Computed values

According to r²SCAN+rVV10, Cu in an interstitial position in Rb7LiHf22Te48 in P1 has an E_b of one added Cu atom of 0.14 eV, a relaxation volume Ω_rel of an interstitial copper atom of 4.6 Å3 and a difference in total cell magnetic moment (with minus without one interstitial Cu atom) of 0.00 Bohr magnetons.
According to r²SCAN, interstitial Cu in Li3Zn4NbS8 in P2 (remark: may include the filling of a band) has an E_b of one added Cu atom of -0.18 eV.
At the r²SCAN level, Cu in an interstitial position in alpha-Ta2C in P-3m1 shows an E_b of one added Cu atom of -4.15 eV, a relaxation volume Ω_rel of an interstitial copper atom of 14.9 Å3 and a difference in total cell magnetic moment (with minus without one interstitial Cu atom) of 0.00 Bohr magnetons.
At the r²SCAN level, interstitial Cu in Tl2MgO4 in P4122 (remark: may include the filling of a band) shows an E_b of one added Cu atom of -0.92 eV.
According to r²SCAN, interstitial Cu in PbGeO4 in Pbcn (remark: may include the filling of a band) has an E_b of one added Cu atom of -0.46 eV.